Calculated properties

1. Ir2 Si2 U1 (space group P4/nmm): DFT (r2SCAN) resistivity times mean free path along worst axis 38.8 ×10⁻¹⁶ Ω m²
2. Au3 Mg6 Rh1 (space group P2$_{1}$/m): DFT (r2SCAN) resistivity times mean free path along worst axis 23.7 ×10⁻¹⁶ Ω m²